Computed values

With DFT-r2SCAN, we obtain for ordered Cd$_{0.4}$Zn$_{0.6}$Te (space group #119) an effective mass of electrons of 0.10 m₀. Calculations on beta-Al2TiO5 (space group Cmcm) with DFT-r2SCAN yield a static relative permittivity of 14. With DFT-HSE06, we obtain for ordered Zn$_{1.5}$Cd$_{0.5}$GaPN$_4$ (space group #1) a volume per atom of 11 Å^3/atom. Calculations on CsRbPdH$_2$ (space group #160) with DFT-HSE06 yield a unit-cell parameter a of 5.408 Å, a c of 18.66 Å, a mass density of 3.445 g/cm^3 and a mean nearest-neighbor separation of 2.204 Å. With DFT-HSE06, we obtain for Sr2SSe (space group R-3m) a calculated E$_{gap}$ of 3.2 eV. With DFT-r2SCAN, we obtain for Mg$_6$HgO$_7$ (space group #166) a calculated E$_g$^dir of 1.760 eV. Calculations on NaAuF$_2$ (space group #194) (in the unit cell of NaAgF$_2$) with DFT-r2SCAN yield an energy at which optical absorption first reaches 10 per micrometre of 2.709 eV, a R at 589 nm of 13.24 %, a refractive index at 589 nm of 2.131, a k (589 nm) of 0.147, a refractive index at 193 nm of 1.781 and a k (193 nm) of 0.685. Calculations on HgPbZn$_3$S$_3$Te$_2$ (space group #8) (in the unit cell of CdHgZn$_3$S$_3$Te$_2$) with optPBE-vdW yield a calculated E$_{gap}$ of 0.9 eV.